Simulation summary

At the DFT-LDA level, VMnIrAu in Pmmm (remark: doubtful) shows a MAE per atom (> 0 for easy axis) of -0.565 meV/atom, a Ku of -6.711 MJ/m³, an orbital magnetic moment of the most magnetic element of 0.018 μB, a Poisson's ratio νH in the Hill approximation of 0.257, a polycrystalline longitudinal elastic wave velocity vl of 5.284 km s⁻¹ and an aggregate shear-wave velocity VS of 3.021 km s⁻¹.

As measured, Pt3Fe (chemically disordered, Fm-3m) has a magnetic anisotropy constant of 0.006 MJ/m³ (film, uniaxial Ku, disordered by ion irradiation). At the GGA-PBEsol level, Pt₃Fe in I4/mmm, tetragonal (under biaxial strain of +0.75% in the (001) plane) (remark: doubtful) shows a MAE per atom (> 0 for easy axis) of -0.181 meV/atom and a Ku of -2.017 MJ/m³.

At the GGA-PBEsol level, NiCo₄RhIr₂ in P4/mmm, tetragonal (remark: doubtful) shows a MAE per atom (> 0 for easy axis) of -0.474 meV/atom and a Ku of -6.528 MJ/m³.

According to GGA-PBEsol, PdCo₂Pt in P3m1, trigonal (at the lattice parameters of FeCo₂Pd) (remark: doubtful) has a MAE per atom (> 0 for easy axis) of 0.183 meV/atom and a Ku of 2.468 MJ/m³.

At the GGA-PBEsol level, Ni₂PtCo₃ in P3m1, trigonal (remark: doubtful) shows a MAE per atom (> 0 for easy axis) of 0.174 meV/atom and a Ku of 2.445 MJ/m³.

In the lab, PtCo (phase not stated) shows a magnetic anisotropy constant of 4.9 MJ/m³ (K1). At the DFT-LDA level, PtCo in P-3m1, trigonal (remark: doubtful) shows a MAE per atom (> 0 for easy axis) of 0.075 meV/atom and a Ku of 0.923 MJ/m³.

According to GGA-PBEsol, NiPd₂Co₂ in I4mm, tetragonal (remark: doubtful) has a MAE per atom (> 0 for easy axis) of -0.069 meV/atom and a Ku of -0.912 MJ/m³.

According to DFT-LDA, ordered CoIr₂Ga₀.₅Al₀.₅ in P4/mmm, tetragonal (remark: doubtful) has a MAE per atom (> 0 for easy axis) of 0.042 meV/atom and a Ku of 0.522 MJ/m³.